Computed values

the aqueous cleavage of the Si-N bond of SiF3-N(SiH3)2 (a cluster model of silicon nitride) by OH⁻ with N(CH3)4⁺, 3 further explicit waters, etchant at 1 mol/L, its parts already together, associative path by ωB97M-V/SMD//B3LYP-D4 (remark: this method missed its lab check) => electronic energy of the reactant complex relative to the separated reactants -25.1 kJ/mol, electronic energy of the intermediate relative to the separated reactants (adduct) -167.2 kJ/mol, electronic energy of the second transition state relative to the separated reactants (Si-N breaks and 2 H transfers) -72.5 kJ/mol, electronic energy of the product complex relative to the separated reactants -185.3 kJ/mol
aqueous cleavage of the Ga-N bond of Ga(OH)2(H2O)-NHGa(OH)2(H2O) (a cluster model of GaN) by NH2OH (by its O), 3 additional explicit water molecules, 1 M etchant, pathway in which the metal first binds the incoming group by ωB97M-V/SMD//B3LYP-D4 (remark: this method missed its lab check; includes the metal's uptake of water; the metal may hold too few waters; forms with a further bridge, which can be much lower, were left out) => electronic energy of the reactant complex relative to the separated reactants -89.2 kJ/mol, electronic energy of the first transition state relative to the separated reactants (Ga-O forms) -52.0 kJ/mol, electronic energy of the intermediate relative to the separated reactants (with the bond whole and a new group other than water on the metal) -90.2 kJ/mol, electronic energy of the second transition state relative to the separated reactants (Ga-N breaks) -28.2 kJ/mol, electronic energy of the product complex relative to the separated reactants -97.3 kJ/mol
the aqueous oxidation of the Si-H bond of Si(SiH3)3-H (a cluster model of silicon) by ClO⁻, 3 further explicit waters, etchant at 1 mol/L, multistep oxidation by ωB97M-V/SMD//B3LYP-D4 (remark: this method missed its lab check) => electronic energy of the reactant complex relative to the separated reactants -32.8 kJ/mol, electronic energy of the first transition state relative to the separated reactants (Si-O forms) -7.4 kJ/mol, electronic energy of the intermediate relative to the separated reactants (adduct) -12.5 kJ/mol, electronic energy of the second transition state relative to the separated reactants (H-O forms, Si-H breaks and O-Cl breaks) 40.7 kJ/mol, electronic energy of the product complex relative to the separated reactants -427.1 kJ/mol
aqueous-phase reaction in which the HO2⁻ anion oxidizes the Si-H bond of a Si(SiH3)2(OH)-H cluster used to model silicon, multistep oxidation in 1 M etchant with 3 extra explicit solvent waters by ωB97M-V/SMD//B3LYP-D4 (remark: this method missed its lab check) => electronic energy of the reactant complex relative to the separated reactants -68.5 kJ/mol, electronic energy of the first transition state relative to the separated reactants (Si-O forms) -49.6 kJ/mol, electronic energy of the intermediate relative to the separated reactants (adduct) -65.7 kJ/mol, electronic energy of the second transition state relative to the separated reactants (H-O forms, Si-H breaks, O-O breaks and H transfer) -7.6 kJ/mol, electronic energy of the product complex relative to the separated reactants -504.3 kJ/mol
the aqueous cleavage of the Sb-O bond of Sb(OH)2-OSb(OH)2 (a cluster model of the native oxide of a III-V compound of Sb) by HF with H3O⁺, 3 further explicit waters, etchant at 1 mol/L, its parts already together, associative path by ωB97M-V/SMD//B3LYP-D4 (remark: this method missed its lab check) => electronic energy of the reactant complex relative to the separated reactants -64.5 kJ/mol, electronic energy of the first intermediate relative to the separated reactants (adduct) -94.5 kJ/mol, electronic energy of the second transition state relative to the separated reactants (H transfer) -83.5 kJ/mol, electronic energy of the second intermediate relative to the separated reactants (adduct) -84.8 kJ/mol, electronic energy of the product complex relative to the separated reactants -89.7 kJ/mol
water attack on cluster-modeled In2O3 (In(OH)F(H2O)-OIn(OH)2(H2O)) with In-O bond rupture in aqueous solution, hydrolysis in pure H₂O, 3 explicit waters in addition to the reactants by ωB97M-V/SMD//B3LYP-D4 (remark: this method missed its lab check; includes the metal's uptake of water; the metal may hold too few waters; forms with a further bridge, which can be much lower, were left out) => electronic energy of the reactant complex relative to the separated reactants -112.6 kJ/mol, electronic energy of the transition state relative to the separated reactants (In-O breaks) -69.9 kJ/mol, electronic energy of the product complex relative to the separated reactants -81.4 kJ/mol
the aqueous cleavage of the Si-Si bond of Si(AsH2)(SiH3)(OH)-SiH3 (a cluster model of silicon with arsenic) by HF, 3 further explicit waters, etchant at 1 mol/L, associative path by ωB97M-V/SMD//B3LYP-D4 (remark: this method missed its lab check) => electronic energy of the reactant complex relative to the separated reactants -33.2 kJ/mol, electronic energy of the first transition state relative to the separated reactants (Si-F forms and 2 H transfers) 0.8 kJ/mol, electronic energy of the intermediate relative to the separated reactants (adduct) -13.3 kJ/mol, electronic energy of the second transition state relative to the separated reactants (Si-Si breaks and 2 H transfers) 35.3 kJ/mol, electronic energy of the product complex relative to the separated reactants -137.5 kJ/mol
aqueous cleavage of the Si-O bond of Si(CH3)3-OSi(OH)3 (a cluster model of a silylated oxide or low-k film) by water (helped by H2PO4⁻), reactants plus 3 explicit H2O, etchant conc. 1 M, direct non-adduct route by ωB97M-V/SMD//B3LYP-D4 (remark: this method missed its lab check) => electronic energy of the reactant complex relative to the separated reactants -61.7 kJ/mol, electronic energy of the transition state relative to the separated reactants (Si-O forms, Si-O breaks and 4 H transfers) 45.9 kJ/mol, electronic energy of the product complex relative to the separated reactants -45.3 kJ/mol
H3PO4-promoted aqueous-phase hydrolysis of the B-N linkage in the B(OH)2-NHSiH3 cluster representing SiBN, 1 M etchant, 3 more waters treated explicitly, associative channel by ωB97M-V/SMD//B3LYP-D4 (remark: this method missed its lab check) => electronic energy of the reactant complex relative to the separated reactants -35.9 kJ/mol, electronic energy of the first transition state relative to the separated reactants (B-O forms) -6.8 kJ/mol, electronic energy of the first intermediate relative to the separated reactants (adduct) -41.7 kJ/mol, electronic energy of the second transition state relative to the separated reactants (H transfer) -39.9 kJ/mol, electronic energy of the second intermediate relative to the separated reactants (adduct) -48.8 kJ/mol, electronic energy of the third transition state relative to the separated reactants (B-N breaks) -30.6 kJ/mol
attack of HF in water that breaks the Si-Si bond of Si(GeH3)(SiH3)(OH)-SiH3 (a model cluster for SiGe), 1 M etchant, 3 more waters treated explicitly, associative channel by ωB97M-V/SMD//B3LYP-D4 (remark: this method missed its lab check) => electronic energy of the reactant complex relative to the separated reactants -32.5 kJ/mol, electronic energy of the first transition state relative to the separated reactants (Si-F forms and 2 H transfers) -0.6 kJ/mol, electronic energy of the intermediate relative to the separated reactants (adduct) -8.0 kJ/mol, electronic energy of the second transition state relative to the separated reactants (Si-Si breaks and 2 H transfers) 39.9 kJ/mol, electronic energy of the product complex relative to the separated reactants -134.2 kJ/mol
the aqueous cleavage of the Zr-O bond of Zr(OH)3-OZr(OH)3 (a cluster model of ZrO2) by F⁻, 3 further explicit waters, etchant at 1 mol/L, a path on which the metal first binds the new group by ωB97M-V/SMD//B3LYP-D4 (remark: this method missed its lab check; includes the metal's uptake of water; the metal may hold too few waters; forms with a further bridge, which can be much lower, were left out) => electronic energy of the reactant complex relative to the separated reactants -118.0 kJ/mol, electronic energy of the first transition state relative to the separated reactants (Zr-F forms) -88.9 kJ/mol, electronic energy of the intermediate relative to the separated reactants (with the bond whole and a new group other than water on the metal) -168.6 kJ/mol, electronic energy of the second transition state relative to the separated reactants (Zr-O breaks) -115.9 kJ/mol, electronic energy of the product complex relative to the separated reactants -138.6 kJ/mol
aqueous HF etch step on SiN_x (cage cluster Si4(NH)6, Si-N bond broken at corner SiF-NH, other corners H-passivated), 1 M etchant, 3 more waters treated explicitly, associative channel by ωB97M-V/SMD//B3LYP-D4 (remark: this method missed its lab check) => electronic energy of the reactant complex relative to the separated reactants -40.0 kJ/mol, electronic energy of the first transition state relative to the separated reactants (Si-F forms) -24.8 kJ/mol, electronic energy of the first intermediate relative to the separated reactants (adduct) -108.5 kJ/mol, electronic energy of the second intermediate relative to the separated reactants (adduct) -107.0 kJ/mol, electronic energy of the second transition state relative to the separated reactants (Si-N breaks) -101.4 kJ/mol, electronic energy of the product complex relative to the separated reactants -183.8 kJ/mol
solution-phase oxidation by ClO⁻ of the Ge–Si linkage in Ge(SiH3)(OH)2–SiH3 (a cluster mimicking SiGe, with water as solvent), multistep oxidation in 1 M etchant with 3 extra explicit solvent waters by ωB97M-V/SMD//B3LYP-D4 (remark: this method missed its lab check) => electronic energy of the reactant complex relative to the separated reactants -51.9 kJ/mol, electronic energy of the first transition state relative to the separated reactants (Si-O forms) -43.3 kJ/mol, electronic energy of the intermediate relative to the separated reactants (with the bond whole) -47.6 kJ/mol, electronic energy of the second transition state relative to the separated reactants (Ge-O forms, Ge-Si breaks and O-Cl breaks) -32.5 kJ/mol, electronic energy of the product complex relative to the separated reactants -503.6 kJ/mol
aqueous cleavage of the Hf-N bond of Hf(NH2)3-NHHf(NH2)3 (a cluster model of a nitrogen-rich nitride of Hf) by HF with H3O⁺, 3 more waters included explicitly, 1 mol dm⁻³ etchant with its components already associated, metal first takes up the new ligand by ωB97M-V/SMD//B3LYP-D4 (remark: this method missed its lab check; includes the metal's uptake of water; the metal may hold too few waters; forms with a further bridge, which can be much lower, were left out) => electronic energy of the reactant complex relative to the separated reactants -731.2 kJ/mol, electronic energy of the first transition state relative to the separated reactants (Hf-F forms) -710.5 kJ/mol, electronic energy of the intermediate relative to the separated reactants (with the bond whole and a new group other than water on the metal) -798.1 kJ/mol, electronic energy of the second transition state relative to the separated reactants (Hf-N breaks) -739.5 kJ/mol, electronic energy of the product complex relative to the separated reactants -774.9 kJ/mol
the aqueous cleavage of the Si-Si bond of SiH-Si across the dimer of a nine-atom cage cut from Si(100) and capped with H (a cluster model of silicon) by OH⁻, 3 further explicit waters, etchant at 1 mol/L, associative path by ωB97M-V/SMD//B3LYP-D4 (remark: this method missed its lab check) => electronic energy of the reactant complex relative to the separated reactants -24.8 kJ/mol, electronic energy of the first transition state relative to the separated reactants (Si-O forms) -20.1 kJ/mol, electronic energy of the first intermediate relative to the separated reactants (adduct) -39.7 kJ/mol, electronic energy of the second transition state relative to the separated reactants (Si-Si breaks) -21.9 kJ/mol, electronic energy of the second intermediate relative to the separated reactants (with the bond broken and a new group on the center) -58.8 kJ/mol, electronic energy of the third transition state relative to the separated reactants (H transfer) -32.7 kJ/mol
OH⁻ attack on an InCl2(H2O)-NH2 cluster representing InN with In–N bond rupture in aqueous medium, 1 M etchant, +3 explicit H2O, hydrolytic cleavage by ωB97M-V/SMD//B3LYP-D4 (remark: this method missed its lab check; includes the metal's uptake of water; the metal may hold too few waters) => electronic energy of the reactant complex relative to the separated reactants -114.2 kJ/mol, electronic energy of the transition state relative to the separated reactants (In-N breaks) -71.8 kJ/mol, electronic energy of the product complex relative to the separated reactants -76.8 kJ/mol
aqueous cleavage of the Sb-O bond of Sb(OH)2-OSb(OH)2 (a cluster model of the native oxide of a III-V compound of Sb) by HCl, 3 more waters included explicitly, 1 mol dm⁻³ etchant with its components already associated, proceeds associatively by ωB97M-V/SMD//B3LYP-D4 (remark: this method missed its lab check) => electronic energy of the reactant complex relative to the separated reactants -67.0 kJ/mol, electronic energy of the first transition state relative to the separated reactants (Sb-Cl forms and H transfer) -45.3 kJ/mol, electronic energy of the first intermediate relative to the separated reactants (adduct) -54.7 kJ/mol, electronic energy of the second transition state relative to the separated reactants (H transfer) -43.1 kJ/mol, electronic energy of the second intermediate relative to the separated reactants (adduct) -69.8 kJ/mol, electronic energy of the product complex relative to the separated reactants -65.3 kJ/mol
attack by H2O2, with retention of its O–O bond, that ruptures the Mo–O bond of a MoO2(OH)-OMoO2OH cluster representing MoO3 in aqueous medium, 3 additional explicit water molecules, 1 M etchant, pathway in which the metal first binds the incoming group by ωB97M-V/SMD//B3LYP-D4 (remark: this method missed its lab check; includes the metal's uptake of water; the metal may hold too few waters; forms with a further bridge, which can be much lower, were left out) => electronic energy of the reactant complex relative to the separated reactants -65.2 kJ/mol, electronic energy of the first intermediate relative to the separated reactants (with the bond whole and a new group other than water on the metal) -51.6 kJ/mol, electronic energy of the second transition state relative to the separated reactants (H transfer) -40.8 kJ/mol, electronic energy of the second intermediate relative to the separated reactants (with the bond whole and a new group other than water on the metal) -45.4 kJ/mol, electronic energy of the third transition state relative to the separated reactants (Mo-O breaks) -18.7 kJ/mol, electronic energy of the product complex relative to the separated reactants -39.5 kJ/mol
aqueous cleavage of the Ti-N bond of Ti(OOH)(OH)2-NHTi(OH)3 (a cluster model of titanium nitride in peroxide) by H2O2 (keeping its O-O bond), 3 additional explicit water molecules, 1 M etchant, pathway in which the metal first binds the incoming group by ωB97M-V/SMD//B3LYP-D4 (remark: this method missed its lab check; includes the metal's uptake of water; the metal may hold too few waters; forms with a further bridge, which can be much lower, were left out) => electronic energy of the reactant complex relative to the separated reactants -56.7 kJ/mol, electronic energy of the first transition state relative to the separated reactants (Ti-O forms) -45.6 kJ/mol, electronic energy of the intermediate relative to the separated reactants (with the bond whole and a new group other than water on the metal) -68.2 kJ/mol, electronic energy of the second transition state relative to the separated reactants (Ti-N breaks) -5.9 kJ/mol, electronic energy of the product complex relative to the separated reactants -142.8 kJ/mol
Si-H cleavage by OH⁻(aq) in SiH(SiH3)2-H (cluster model for Si), 1 M etchant, 3 more waters treated explicitly, associative channel by ωB97M-V/SMD//B3LYP-D4 (remark: this method missed its lab check) => electronic energy of the reactant complex relative to the separated reactants -21.0 kJ/mol, electronic energy of the first transition state relative to the separated reactants (Si-O forms) -22.5 kJ/mol, electronic energy of the first intermediate relative to the separated reactants (adduct) -30.8 kJ/mol, electronic energy of the second transition state relative to the separated reactants (Si-H breaks) 6.9 kJ/mol, electronic energy of the second intermediate relative to the separated reactants (with the bond broken and a new group on the center) 5.0 kJ/mol, electronic energy of the third transition state relative to the separated reactants (H transfer) 8.9 kJ/mol
reaction in which H2O2 in water oxidizes the silicon–tin bond of the SiGeSn model cluster SiF3-SnH3, multistep oxidation in 1 M etchant with 3 extra explicit solvent waters by ωB97M-V/SMD//B3LYP-D4 (remark: this method missed its lab check) => electronic energy of the reactant complex relative to the separated reactants -23.7 kJ/mol, electronic energy of the first transition state relative to the separated reactants (Si-O forms and H transfer) -12.2 kJ/mol, electronic energy of the intermediate relative to the separated reactants (adduct) -26.4 kJ/mol, electronic energy of the second transition state relative to the separated reactants (Sn-O forms, Si-Sn breaks, O-O breaks and H transfer) 11.6 kJ/mol, electronic energy of the product complex relative to the separated reactants -524.6 kJ/mol
the aqueous oxidation of the Si-H bond of Si(SiH3)3-H (a cluster model of silicon) by peracetic acid with HF, 3 further explicit waters, etchant at 1 mol/L, its parts already together, one-step oxidation by ωB97M-V/SMD//B3LYP-D4 (remark: this method missed its lab check) => electronic energy of the reactant complex relative to the separated reactants -28.8 kJ/mol, electronic energy of the product complex relative to the separated reactants -443.1 kJ/mol
Si-N bond scission by aqueous HF in SiF3-NHSiH3 (a model cluster for Si3N4), 1 M etchant, 3 more waters treated explicitly, associative channel by ωB97M-V/SMD//B3LYP-D4 (remark: this method missed its lab check) => electronic energy of the reactant complex relative to the separated reactants -21.6 kJ/mol, electronic energy of the first transition state relative to the separated reactants (Si-F forms and 2 H transfers) -17.5 kJ/mol, electronic energy of the first intermediate relative to the separated reactants (adduct) -64.7 kJ/mol, electronic energy of the second transition state relative to the separated reactants (2 H transfers) -51.1 kJ/mol, electronic energy of the second intermediate relative to the separated reactants (adduct) -81.2 kJ/mol, electronic energy of the third transition state relative to the separated reactants (Si-O forms) -72.8 kJ/mol
aqueous cleavage of the Si-O bond of Si(OH)3-OSO2OH (a cluster model of SiO2 in sulfuric acid) by water (helped by H3PO4), 1 M etchant, 3 more waters treated explicitly, associative channel by ωB97M-V/SMD//B3LYP-D4 (remark: this method missed its lab check) => electronic energy of the reactant complex relative to the separated reactants -101.1 kJ/mol, electronic energy of the first transition state relative to the separated reactants (Si-O forms) -68.2 kJ/mol, electronic energy of the intermediate relative to the separated reactants (adduct) -89.0 kJ/mol, electronic energy of the second transition state relative to the separated reactants (Si-O breaks and H transfer) -65.9 kJ/mol, electronic energy of the product complex relative to the separated reactants -104.4 kJ/mol
Si(OH)3-F + H3O⁺(aq) (acid hydrolysis, Si–F cleavage), 1 M etchant, 3 more waters treated explicitly, associative channel by ωB97M-V/SMD//B3LYP-D4 (remark: this method missed its lab check; probably too high, as the hydronium must stay beside the bond) => electronic energy of the reactant complex relative to the separated reactants -43.1 kJ/mol, electronic energy of the first transition state relative to the separated reactants (Si-O forms) -17.3 kJ/mol, electronic energy of the intermediate relative to the separated reactants (adduct) -21.8 kJ/mol, electronic energy of the second transition state relative to the separated reactants (Si-F breaks and 2 H transfers) 40.5 kJ/mol, electronic energy of the product complex relative to the separated reactants -2.7 kJ/mol
hydrolytic cleavage of the silicon–germanium bond of the SiGe model compound SiH2(GeH3)-GeH3 by H3O⁺ in aqueous acid, reactants plus 3 explicit H2O, etchant conc. 1 M, direct non-adduct route by ωB97M-V/SMD//B3LYP-D4 (remark: this method missed its lab check; probably too high, as the hydronium must stay beside the bond) => electronic energy of the reactant complex relative to the separated reactants -24.2 kJ/mol, electronic energy of the transition state relative to the separated reactants (Si-O forms, Si-Ge breaks and 2 H transfers) 107.1 kJ/mol, electronic energy of the product complex relative to the separated reactants -61.5 kJ/mol
the aqueous cleavage of the Si-Si bond of Si(OH)3-SiH3 (a cluster model of silicon) by HF, 1 further explicit water, etchant at 1 mol/L, associative path by ωB97M-V/SMD//B3LYP-D4 (remark: this method missed its lab check) => electronic energy of the reactant complex relative to the separated reactants -24.7 kJ/mol, electronic energy of the first transition state relative to the separated reactants (Si-F forms and 2 H transfers) 19.7 kJ/mol, electronic energy of the intermediate relative to the separated reactants (adduct) -35.9 kJ/mol, electronic energy of the second transition state relative to the separated reactants (Si-Si breaks and H transfer) 55.0 kJ/mol, electronic energy of the product complex relative to the separated reactants -155.7 kJ/mol
ethylenediamine-promoted Si–O bond hydrolysis of the SiO2 cluster model SiF3-OSiH3 in water, 1 M etchant, 3 more waters treated explicitly, associative channel by ωB97M-V/SMD//B3LYP-D4 (remark: this method missed its lab check) => electronic energy of the reactant complex relative to the separated reactants -22.1 kJ/mol, electronic energy of the first intermediate relative to the separated reactants (adduct) -127.1 kJ/mol, electronic energy of the second transition state relative to the separated reactants (Si-O forms and H transfer) -81.6 kJ/mol, electronic energy of the second intermediate relative to the separated reactants (adduct) -130.4 kJ/mol, electronic energy of the third transition state relative to the separated reactants (Si-O breaks and H transfer) -91.8 kJ/mol, electronic energy of the product complex relative to the separated reactants -123.7 kJ/mol
aqueous-phase hydrolytic Si–Br bond scission facilitated by H3PO4 in the Si(SiH3)3–Br cluster representing a halogen-etched Si surface, 1 M etchant, 3 more waters treated explicitly, associative channel by ωB97M-V/SMD//B3LYP-D4 (remark: this method missed its lab check) => electronic energy of the reactant complex relative to the separated reactants -39.6 kJ/mol, electronic energy of the intermediate relative to the separated reactants (adduct) -39.4 kJ/mol, electronic energy of the second transition state relative to the separated reactants (Si-Br breaks and 2 H transfers) -31.2 kJ/mol, electronic energy of the product complex relative to the separated reactants -43.4 kJ/mol
aqueous cleavage of the Si-O bond of Si(CH3)3-OSi(OH)3 (a cluster model of a silylated oxide or low-k film) by water (helped by NH4⁺), reactants plus 3 explicit H2O, etchant conc. 1 M, direct non-adduct route by ωB97M-V/SMD//B3LYP-D4 (remark: this method missed its lab check) => electronic energy of the reactant complex relative to the separated reactants -55.7 kJ/mol, electronic energy of the transition state relative to the separated reactants (Si-O forms, Si-O breaks and 2 H transfers) 72.7 kJ/mol, electronic energy of the product complex relative to the separated reactants -32.8 kJ/mol
the aqueous cleavage of the Si-C bond of SiF3-CH2SiH3 (a cluster model of SiC or SiCO) by HF, 3 further explicit waters, etchant at 1 mol/L, associative path by ωB97M-V/SMD//B3LYP-D4 (remark: this method missed its lab check) => electronic energy of the reactant complex relative to the separated reactants -18.5 kJ/mol, electronic energy of the first transition state relative to the separated reactants (Si-F forms and H transfer) -9.9 kJ/mol, electronic energy of the intermediate relative to the separated reactants (adduct) -42.3 kJ/mol, electronic energy of the second transition state relative to the separated reactants (Si-O forms, Si-C breaks and 2 H transfers) 93.3 kJ/mol, electronic energy of the product complex relative to the separated reactants -123.7 kJ/mol
the aqueous cleavage of the Si-O bond of Si(OSi(OH)3)F2-OSi(OH)3 (a cluster model of SiO2) by OH⁻, 3 further explicit waters, etchant at 1 mol/L, associative path by ωB97M-V/SMD//B3LYP-D4 (remark: this method missed its lab check) => electronic energy of the reactant complex relative to the separated reactants -125.9 kJ/mol, electronic energy of the first transition state relative to the separated reactants (Si-O forms and H transfer) -98.1 kJ/mol, electronic energy of the intermediate relative to the separated reactants (adduct) -157.1 kJ/mol, electronic energy of the second transition state relative to the separated reactants (Si-O breaks) -103.9 kJ/mol, electronic energy of the product complex relative to the separated reactants -122.8 kJ/mol